DFT results

compound, symmetry, theory, imaginary part of the interband dielectric function at 0.5 eV, imaginary part of the interband dielectric function at 0.75 eV, imaginary part of the interband dielectric function at 1 eV, imaginary part of the interband dielectric function at 1.25 eV, imaginary part of the interband dielectric function at 1.5 eV, imaginary part of the interband dielectric function at 2 eV
monoclinic Nb1 Pd2 Se3, P21/m, r2SCAN+rVV10, 25, 13, 8.8, 9.7, 11, 11
Rb3Au7, Cmmm, r²SCAN, 24, 12, 11, 11, 7.8, 7.5
orthorhombic B1 Ni3 Zn1, Pmma, r²SCAN, 69, 49, 46, 30, 24, 19
La2Zn15Ga2, R-3m, r²SCAN, 63, 58, 51, 46, 41, 43